DFT results

With ωB97M-V/SMD//B3LYP-D4, we obtain for F⁻(aq) cleavage of Si-O in Si(CF$_3$)(OH)$_2$-OSiH$_3$, a model cluster for a low-k film or a monolayer of silane (3 further explicit waters, etchant at 1 mol/L, associative path) (remark: this method missed its lab check) a gas-phase electronic part of the Gibbs energy barrier at 25 °C of 46.4 kJ/mol, a continuum solvation part of the Gibbs energy barrier at 25 °C of 37.6 kJ/mol, a zero-point part of the Gibbs energy barrier at 25 °C of -4.7 kJ/mol, a thermal enthalpy part of the Gibbs energy barrier at 25 °C of -3.9 kJ/mol and an entropic (-TΔS) part of the Gibbs energy barrier at 25 °C of 6.8 kJ/mol.

With ωB97M-V/SMD//B3LYP-D4, we obtain for hydrolytic Si–N scission mediated by aqueous H$_2$SO$_4$ in a Si(NH$_2$)$_3$-N(SiH$_3$)$_2$ cluster representing silicon nitride (3 further explicit waters, etchant at 1 mol/L, its parts already together, associative path) (remark: this method missed its lab check; probably overstates the barrier, as another protonated group would leave first; a lower path may exist; ωB97M-V's Si-N barriers are far below those from measured etch rates) a gas-phase electronic part of the Gibbs energy barrier at 25 °C of 129.4 kJ/mol, a continuum solvation part of the Gibbs energy barrier at 25 °C of -27.9 kJ/mol, a zero-point part of the Gibbs energy barrier at 25 °C of -15.6 kJ/mol, a thermal enthalpy part of the Gibbs energy barrier at 25 °C of 0.5 kJ/mol and an entropic (-TΔS) part of the Gibbs energy barrier at 25 °C of -3.2 kJ/mol.

With ωB97M-V/SMD//B3LYP-D4, we obtain for the wet chemical oxidation of the Ge-Si bond in SiGe (cluster model GeH(SiH$_3$)(OH)-SiH$_3$) by aqueous H$_2$SO$_5$ (3 further explicit waters, etchant at 1 mol/L, its parts already together, one-step oxidation) (remark: this method missed its lab check; ωB97M-V's barriers for Ge and SiGe are far above those from measured etch rates) a gas-phase electronic part of the Gibbs energy barrier at 25 °C of 43.5 kJ/mol, a continuum solvation part of the Gibbs energy barrier at 25 °C of -13.5 kJ/mol, a zero-point part of the Gibbs energy barrier at 25 °C of -2.0 kJ/mol, a thermal enthalpy part of the Gibbs energy barrier at 25 °C of 0.0 kJ/mol and an entropic (-TΔS) part of the Gibbs energy barrier at 25 °C of 52.7 kJ/mol.

Calculations on the Si–Cl bond-breaking reaction of Si(SiH$_3$)$_3$–Cl, a cluster model for Si following halogen-based etching, with OH⁻(aq) (2 further explicit waters, etchant at 1 mol/L, direct path with no adduct) with ωB97M-V/SMD//B3LYP-D4 (remark: this method missed its lab check; rough, as its top isn't a saddle) yield a gas-phase electronic part of the Gibbs energy barrier at 25 °C of -81.3 kJ/mol, a continuum solvation part of the Gibbs energy barrier at 25 °C of 59.3 kJ/mol, a zero-point part of the Gibbs energy barrier at 25 °C of 5.5 kJ/mol, a thermal enthalpy part of the Gibbs energy barrier at 25 °C of 0.9 kJ/mol and an entropic (-TΔS) part of the Gibbs energy barrier at 25 °C of 48.4 kJ/mol.

With ωB97M-V/SMD//B3LYP-D4, we obtain for the splitting of Si(OH)F$_2$-OSi(OH)$_3$ (model cluster for SiO$_2$) at its Si–O bond by the OH⁻ anion together with the N(CH$_3$)$_4$⁺ cation in aqueous medium (3 further explicit waters, etchant at 1 mol/L, its parts already together, associative path) (remark: this method missed its lab check) a gas-phase electronic part of the Gibbs energy barrier at 25 °C of 66.3 kJ/mol, a continuum solvation part of the Gibbs energy barrier at 25 °C of 8.8 kJ/mol, a zero-point part of the Gibbs energy barrier at 25 °C of -2.8 kJ/mol, a thermal enthalpy part of the Gibbs energy barrier at 25 °C of -2.2 kJ/mol and an entropic (-TΔS) part of the Gibbs energy barrier at 25 °C of 3.3 kJ/mol.

Calculations on H$_3$O⁺-mediated Ge–O bond hydrolysis in GeH(SiH$_3$)$_2$–OH (SiGe cluster model) in aqueous solution (3 further explicit waters, etchant at 1 mol/L, associative path) with ωB97M-V/SMD//B3LYP-D4 (remark: this method missed its lab check) yield a gas-phase electronic part of the Gibbs energy barrier at 25 °C of -76.8 kJ/mol, a continuum solvation part of the Gibbs energy barrier at 25 °C of 48.1 kJ/mol, a zero-point part of the Gibbs energy barrier at 25 °C of -0.5 kJ/mol, a thermal enthalpy part of the Gibbs energy barrier at 25 °C of 0.8 kJ/mol and an entropic (-TΔS) part of the Gibbs energy barrier at 25 °C of 51.4 kJ/mol.

Calculations on breaking of the Ta–O bond in the Ta$_2$O$_5$ model compound TaO(OH)$_2$-OTaO(OH)$_2$ by the HO$_2$⁻ ion (its O–O bond remaining unbroken) under aqueous conditions (3 further explicit waters, etchant at 1 mol/L, a path on which the metal first binds the new group) with ωB97M-V/SMD//B3LYP-D4 (remark: this method missed its lab check; the metal has fewer neighbors than in many solids, so may react far more easily than its film; the metal may hold too few waters; ωB97M-V's barriers on metals are below measured ones; forms with a further bridge, which can be much lower, were left out) yield a gas-phase electronic part of the Gibbs energy barrier at 25 °C of 71.4 kJ/mol, a continuum solvation part of the Gibbs energy barrier at 25 °C of 5.8 kJ/mol, a thermal enthalpy part of the Gibbs energy barrier at 25 °C of -3.6 kJ/mol and an entropic (-TΔS) part of the Gibbs energy barrier at 25 °C of 5.9 kJ/mol.

Calculations on Si-O bond breaking by aqueous F⁻/NH$_4$⁺ etchant in the Si(CH$_3$)$_2$(OH)-OSi(OH)$_3$ cluster model of low-k carbon-doped oxide (3 further explicit waters, etchant at 1 mol/L, its parts already together, associative path) with ωB97M-V/SMD//B3LYP-D4 (remark: this method missed its lab check) yield a gas-phase electronic part of the Gibbs energy barrier at 25 °C of 0.3 kJ/mol, a continuum solvation part of the Gibbs energy barrier at 25 °C of -9.7 kJ/mol, a zero-point part of the Gibbs energy barrier at 25 °C of 16.6 kJ/mol, a thermal enthalpy part of the Gibbs energy barrier at 25 °C of -5.1 kJ/mol and an entropic (-TΔS) part of the Gibbs energy barrier at 25 °C of 67.2 kJ/mol.

Calculations on the aqueous oxidation of the Si-Si bond of Si(NH2)3-SiH3 (a cluster model of silicon-rich nitride) by HO2⁻ (3 further explicit waters, etchant at 1 mol/L, multistep oxidation) with ωB97M-V/SMD//B3LYP-D4 (remark: this method missed its lab check) yield a gas-phase electronic part of the Gibbs energy barrier at 25 °C of -92.9 kJ/mol, a continuum solvation part of the Gibbs energy barrier at 25 °C of 61.3 kJ/mol, a zero-point part of the Gibbs energy barrier at 25 °C of 13.2 kJ/mol, a thermal enthalpy part of the Gibbs energy barrier at 25 °C of -3.1 kJ/mol and an entropic (-TΔS) part of the Gibbs energy barrier at 25 °C of 58.9 kJ/mol.

With ωB97M-V/SMD//B3LYP-D4, we obtain for aqueous H$_2$O$_2$ + HF oxidation of the Ge–H bond of GeH$_3$-H (3 further explicit waters, etchant at 1 mol/L, its parts already together, one-step oxidation) (remark: this method missed its lab check; B3LYP-D4 and ωB97M-V disagree, so the saddle may be misplaced; probably too high, as this functional overestimates saddles with a long O-O bond; ωB97M-V's barriers for Ge and SiGe are far above those from measured etch rates) a gas-phase electronic part of the Gibbs energy barrier at 25 °C of 140.6 kJ/mol, a continuum solvation part of the Gibbs energy barrier at 25 °C of -12.7 kJ/mol, a zero-point part of the Gibbs energy barrier at 25 °C of -10.9 kJ/mol, a thermal enthalpy part of the Gibbs energy barrier at 25 °C of 1.8 kJ/mol and an entropic (-TΔS) part of the Gibbs energy barrier at 25 °C of 35.5 kJ/mol.

Calculations on the wet chemical oxidation of the Ge-Si bond in SiGe (cluster model GeH$_2$(SiH$_3$)-SiH$_3$) by aqueous H$_2$O$_2$ (6 further explicit waters, etchant at 1 mol/L, multistep oxidation) with ωB97M-V/SMD//B3LYP-D4 (remark: this method missed its lab check; a lower path may exist; ωB97M-V's barriers for Ge and SiGe are far above those from measured etch rates) yield a gas-phase electronic part of the Gibbs energy barrier at 25 °C of 90.3 kJ/mol, a continuum solvation part of the Gibbs energy barrier at 25 °C of -16.9 kJ/mol, a zero-point part of the Gibbs energy barrier at 25 °C of -0.7 kJ/mol, a thermal enthalpy part of the Gibbs energy barrier at 25 °C of -0.5 kJ/mol and an entropic (-TΔS) part of the Gibbs energy barrier at 25 °C of 52.5 kJ/mol.

With ωB97M-V/SMD//B3LYP-D4, we obtain for neutral-water cleavage of the Si-Si bond in Si(OH)$_3$-Si(OH)$_3$, a cluster model for silicon, in the aqueous phase (3 further explicit waters, in pure water, associative path) (remark: this method missed its lab check) a gas-phase electronic part of the Gibbs energy barrier at 25 °C of 52.0 kJ/mol, a continuum solvation part of the Gibbs energy barrier at 25 °C of -8.4 kJ/mol, a zero-point part of the Gibbs energy barrier at 25 °C of 12.2 kJ/mol, a thermal enthalpy part of the Gibbs energy barrier at 25 °C of -6.1 kJ/mol and an entropic (-TΔS) part of the Gibbs energy barrier at 25 °C of 57.7 kJ/mol.

Calculations on the aqueous oxidation of the Si-H bond of Si(SiH3)2(OH)-H (a cluster model of silicon) by ClO⁻ (3 further explicit waters, etchant at 1 mol/L, multistep oxidation) with ωB97M-V/SMD//B3LYP-D4 (remark: this method missed its lab check; only the oxidant's O transfer was searched, and its Cl transfer may be much faster) yield a gas-phase electronic part of the Gibbs energy barrier at 25 °C of -60.7 kJ/mol, a continuum solvation part of the Gibbs energy barrier at 25 °C of 64.7 kJ/mol, a zero-point part of the Gibbs energy barrier at 25 °C of 7.9 kJ/mol, a thermal enthalpy part of the Gibbs energy barrier at 25 °C of -2.9 kJ/mol and an entropic (-TΔS) part of the Gibbs energy barrier at 25 °C of 61.9 kJ/mol.

With ωB97M-V/SMD//B3LYP-D4, we obtain for the aqueous cleavage of the Ge-O bond of Ge(GeH3)(OH)2-OGeH3 (a cluster model of germanium's native oxide) by HF2⁻ (3 further explicit waters, etchant at 1 mol/L, associative path) (remark: this method missed its lab check) a gas-phase electronic part of the Gibbs energy barrier at 25 °C of -68.4 kJ/mol, a continuum solvation part of the Gibbs energy barrier at 25 °C of 40.8 kJ/mol, a zero-point part of the Gibbs energy barrier at 25 °C of 8.6 kJ/mol, a thermal enthalpy part of the Gibbs energy barrier at 25 °C of -1.3 kJ/mol and an entropic (-TΔS) part of the Gibbs energy barrier at 25 °C of 61.3 kJ/mol.

With ωB97M-V/SMD//B3LYP-D4, we obtain for Ge–O bond hydrolysis of Ge(OH)$_3$-OH in water (3 further explicit waters, in pure water, associative path) (remark: this method missed its lab check) a gas-phase electronic part of the Gibbs energy barrier at 25 °C of -7.7 kJ/mol, a continuum solvation part of the Gibbs energy barrier at 25 °C of 7.2 kJ/mol, a zero-point part of the Gibbs energy barrier at 25 °C of 12.3 kJ/mol, a thermal enthalpy part of the Gibbs energy barrier at 25 °C of -5.3 kJ/mol and an entropic (-TΔS) part of the Gibbs energy barrier at 25 °C of 55.0 kJ/mol.

Calculations on Si–C bond cleavage in the low-k organosilicate cluster model Si(OH)$_2$F–CH$_3$ by two HF molecules in aqueous solution (3 further explicit waters, etchant at 1 mol/L, its parts already together, associative path) with ωB97M-V/SMD//B3LYP-D4 (remark: this method missed its lab check; B3LYP-D4 and ωB97M-V disagree, so the saddle may be misplaced) yield a gas-phase electronic part of the Gibbs energy barrier at 25 °C of 88.7 kJ/mol, a continuum solvation part of the Gibbs energy barrier at 25 °C of -9.0 kJ/mol, a zero-point part of the Gibbs energy barrier at 25 °C of 5.4 kJ/mol, a thermal enthalpy part of the Gibbs energy barrier at 25 °C of 0.5 kJ/mol and an entropic (-TΔS) part of the Gibbs energy barrier at 25 °C of 52.5 kJ/mol.